Task: estimate the r2SCAN result for MgAl(HPO₄)(PO₄)·2H₂O in P2₁.
Answer: Mg-projected mean phonon frequency 318 cm⁻¹, Al-projected mean phonon frequency 481 cm⁻¹, H-projected mean phonon frequency 1670 cm⁻¹, P-projected mean phonon frequency 651 cm⁻¹ and O-projected mean phonon frequency 500 cm⁻¹

Q: What does r2SCAN+rVV10 give for Al₂TeSe₂ in I4₁md?
A: The Al-projected mean phonon frequency is 301 cm⁻¹, the Te-projected mean phonon frequency is 89 cm⁻¹ and the Se-projected mean phonon frequency is 153 cm⁻¹.

Q: What does r2SCAN give for Sr₅Nb₄O₁₅ in P3̄c1?
A: The Sr-projected mean phonon frequency is 130 cm⁻¹, the Nb-projected mean phonon frequency is 259 cm⁻¹ and the O-projected mean phonon frequency is 405 cm⁻¹.

Task: estimate the r2SCAN+rVV10 result for CsLuS₂ in R3̄m.
Answer: Cs-projected mean phonon frequency 68 cm⁻¹, Lu-projected mean phonon frequency 103 cm⁻¹ and S-projected mean phonon frequency 227 cm⁻¹

Task: estimate the r2SCAN result for MgGaF₆ in Fm3̄m.
Answer: Mg-projected mean phonon frequency 298 cm⁻¹, Ga-projected mean phonon frequency 201 cm⁻¹ and F-projected mean phonon frequency 261 cm⁻¹

Q: What does r2SCAN give for Ag6HfF12 in R-3?
A: The Ag-projected mean phonon frequency is 99 cm⁻¹, the Hf-projected mean phonon frequency is 150 cm⁻¹ and the F-projected mean phonon frequency is 221 cm⁻¹.

Task: estimate the r2SCAN result for SrCa2S3 in Immm.
Answer: Sr-projected mean phonon frequency 131 cm⁻¹, Ca-projected mean phonon frequency 176 cm⁻¹ and S-projected mean phonon frequency 209 cm⁻¹

Q: What does r2SCAN give for strontium germanate in C2/c?
A: The Sr-projected mean phonon frequency is 135 cm⁻¹, the Ge-projected mean phonon frequency is 291 cm⁻¹ and the O-projected mean phonon frequency is 434 cm⁻¹.

Q: What does r2SCAN+rVV10 give for cesium bromodiiodide in Pnma?
A: The Cs-projected mean phonon frequency is 54 cm⁻¹, the I-projected mean phonon frequency is 74 cm⁻¹ and the Br-projected mean phonon frequency is 82 cm⁻¹.

Task: estimate the r2SCAN+rVV10 result for SrYAgTe₂Se in Cmcm.
Answer: Ag-projected mean phonon frequency 87 cm⁻¹, Sr-projected mean phonon frequency 92 cm⁻¹, Y-projected mean phonon frequency 126 cm⁻¹, Te-projected mean phonon frequency 100 cm⁻¹ and Se-projected mean phonon frequency 136 cm⁻¹

Task: estimate the r2SCAN+rVV10 result for In₂SiTe in I4̄2d.
Answer: In-projected mean phonon frequency 106 cm⁻¹, Si-projected mean phonon frequency 300 cm⁻¹ and Te-projected mean phonon frequency 103 cm⁻¹

Q: What does r2SCAN give for RuSbO4 in I41md?
A: The Ru-projected mean phonon frequency is 258 cm⁻¹, the Sb-projected mean phonon frequency is 231 cm⁻¹ and the O-projected mean phonon frequency is 476 cm⁻¹.

Q: What does r2SCAN give for Hg₃BeS₄ in I4̄2m?
A: The Hg-projected mean phonon frequency is 56 cm⁻¹, the Be-projected mean phonon frequency is 449 cm⁻¹ and the S-projected mean phonon frequency is 249 cm⁻¹.

Q: What does r2SCAN+rVV10 give for W2Te3Se in Pm?
A: The W-projected mean phonon frequency is 152 cm⁻¹, the Te-projected mean phonon frequency is 132 cm⁻¹ and the Se-projected mean phonon frequency is 185 cm⁻¹.

Q: What does r2SCAN+U give for Y3MoO6 in R-3?
A: The Y-projected mean phonon frequency is 200 cm⁻¹, the Mo-projected mean phonon frequency is 224 cm⁻¹ and the O-projected mean phonon frequency is 411 cm⁻¹.

Task: estimate the r2SCAN result for BaCuSi2P3 in P21/m.
Answer: Ba-projected mean phonon frequency 72 cm⁻¹, Cu-projected mean phonon frequency 120 cm⁻¹, Si-projected mean phonon frequency 338 cm⁻¹ and P-projected mean phonon frequency 272 cm⁻¹

Q: What does r2SCAN+U+rVV10 give for CrRhBr₆ in C2?
A: The Cr-projected mean phonon frequency is 235 cm⁻¹, the Rh-projected mean phonon frequency is 196 cm⁻¹ and the Br-projected mean phonon frequency is 132 cm⁻¹.

Task: estimate the r2SCAN result for uranium trisilicide in Pm3̄m.
Answer: U-projected mean phonon frequency 122 cm⁻¹ and Si-projected mean phonon frequency 252 cm⁻¹

Q: What does r2SCAN give for GaPO₃S in P1?
A: The Ga-projected mean phonon frequency is 228 cm⁻¹, the P-projected mean phonon frequency is 594 cm⁻¹, the O-projected mean phonon frequency is 518 cm⁻¹ and the S-projected mean phonon frequency is 273 cm⁻¹.

Q: What does r2SCAN give for Rb₂NaAl₃F₁₂ in P2₁/m?
A: The Rb-projected mean phonon frequency is 72 cm⁻¹, the Na-projected mean phonon frequency is 205 cm⁻¹, the Al-projected mean phonon frequency is 464 cm⁻¹ and the F-projected mean phonon frequency is 327 cm⁻¹.

Q: What does r2SCAN give for cesium sulfamate in P2₁/c?
A: The Cs-projected mean phonon frequency is 58 cm⁻¹, the N-projected mean phonon frequency is 605 cm⁻¹, the H-projected mean phonon frequency is 1730 cm⁻¹, the S-projected mean phonon frequency is 654 cm⁻¹ and the O-projected mean phonon frequency is 478 cm⁻¹.

Task: estimate the r2SCAN result for LaCu₂O₄ in I4₁/a.
Answer: La-projected mean phonon frequency 137 cm⁻¹, Cu-projected mean phonon frequency 244 cm⁻¹ and O-projected mean phonon frequency 413 cm⁻¹

Task: estimate the r2SCAN+U result for Mg₃₀MnFeO₃₂ in Pmmm.
Answer: Mg-projected mean phonon frequency 348 cm⁻¹, Mn-projected mean phonon frequency 225 cm⁻¹, Fe-projected mean phonon frequency 229 cm⁻¹ and O-projected mean phonon frequency 444 cm⁻¹

Task: estimate the r2SCAN+U result for Sr₂FePtO₆ in P2₁/c.
Answer: Sr-projected mean phonon frequency 126 cm⁻¹, Fe-projected mean phonon frequency 222 cm⁻¹, Pt-projected mean phonon frequency 203 cm⁻¹ and O-projected mean phonon frequency 383 cm⁻¹

Task: estimate the r2SCAN result for K₂CdPb in Cmcm.
Answer: K-projected mean phonon frequency 85 cm⁻¹, Cd-projected mean phonon frequency 75 cm⁻¹ and Pb-projected mean phonon frequency 60 cm⁻¹

Task: estimate the r2SCAN result for tetragonal barium peroxide in I4/mmm.
Answer: Ba-projected mean phonon frequency 103 cm⁻¹ and O-projected mean phonon frequency 324 cm⁻¹

Task: estimate the r2SCAN result for ordered Na₀.₅Li₀.₅NbO₂ in P3̄m1.
Answer: Na-projected mean phonon frequency 251 cm⁻¹, Li-projected mean phonon frequency 326 cm⁻¹, Nb-projected mean phonon frequency 286 cm⁻¹ and O-projected mean phonon frequency 466 cm⁻¹

Task: estimate the r2SCAN result for GdGaGe₂O₇ in P2₁/c.
Answer: Gd-projected mean phonon frequency 132 cm⁻¹, Ga-projected mean phonon frequency 244 cm⁻¹, Ge-projected mean phonon frequency 303 cm⁻¹ and O-projected mean phonon frequency 474 cm⁻¹

Q: What does r2SCAN give for BaGaSnH in P3m1?
A: The Ba-projected mean phonon frequency is 83 cm⁻¹, the Ga-projected mean phonon frequency is 148 cm⁻¹, the Sn-projected mean phonon frequency is 111 cm⁻¹ and the H-projected mean phonon frequency is 929 cm⁻¹.

Task: estimate the r2SCAN+rVV10 result for yttrium(III) telluride in C2/m.
Answer: Y-projected mean phonon frequency 131 cm⁻¹ and Te-projected mean phonon frequency 100 cm⁻¹

Task: estimate the r2SCAN+rVV10 result for CuC2O2N2H10Cl2 in P-1.
Answer: N-projected mean phonon frequency 663 cm⁻¹, H-projected mean phonon frequency 1720 cm⁻¹, Cu-projected mean phonon frequency 168 cm⁻¹, C-projected mean phonon frequency 731 cm⁻¹, O-projected mean phonon frequency 513 cm⁻¹ and Cl-projected mean phonon frequency 156 cm⁻¹

Task: estimate the r2SCAN+U result for cobalt metastannate in R3c.
Answer: Co-projected mean phonon frequency 210 cm⁻¹, Sn-projected mean phonon frequency 209 cm⁻¹ and O-projected mean phonon frequency 444 cm⁻¹